Calculated properties

Compound, Space group, System, Theory, Bader charge of the Be atom in charge state -1 [e]
zinc-blende GaP, F-43m, Be on Ga's site, DFT (r2SCAN), 1.61